Calculations on Sc substituting for Zr in BaZrAg2Sb4 [P4mm] (1 in 4) with DFT (PBEsol) (remark: doubtful) yield a density of states within about 0.4 eV of the Fermi level of 0.391 states/eV per atom.